Compound & Symmetry & System & Functional & Density of states within about 0.2 eV of the Fermi level [states/eV per atom] \\
\hline
V₂CuAuTe₄ & P-6m2 & under an applied pressure of 15 GPa & PBE & 0.457 \\